[r²SCAN] copper (Cu) (space group No. 225), pair of substitutional Ag and P atoms on the Cu sublattice, 108-site supercell, pair separation 2.68 Å, lattice-site separation 2.53 Å, 4 common host neighbors: relaxation volume difference ΔΩ_rel (pair minus sum of isolated defects) = 0.2 Å3, maximum host-atom displacement = 0.08 Å, QTAIM atomic charge q(Ag) = -0.12 e, minimum Ag-Cu distance = 2.59 Å, displacement of Ag from the ideal lattice site = 0.00 Å, QTAIM atomic charge q(P) = -0.55 e
[r²SCAN] rhodium (Rh) (space group No. 225), complex formed by two interstitial nitrogen atoms, supercell of 108 sites, pair distance 4.01 Å, 1 shared host neighbour, each N with 6 neighbouring Rh: relaxation volume difference ΔΩ_rel (pair minus sum of isolated defects) = 0.4 Å3, maximum host-atom displacement = 0.14 Å, QTAIM atomic charge q(N) = -0.89 e, minimum N-Rh distance = 1.94 Å
[r²SCAN] nickel monoaluminide (NiAl) (space group No. 221), pair formed by an off-center O_Ni substitutional defect and an interstitial H atom, CsCl structure type, 108 lattice sites, pair separation 2.09 Å, no common host nearest neighbours, H with 1 Ni nearest neighbours, O with 4 Al and 1 Ni: relaxation volume difference ΔΩ_rel (pair minus sum of isolated defects) = -0.7 Å3, maximum host-atom displacement = 0.32 Å, QTAIM atomic charge q(H) = -0.66 e, minimum H-Ni distance = 1.52 Å, QTAIM atomic charge q(O) = -1.70 e, minimum O-Al distance = 1.95 Å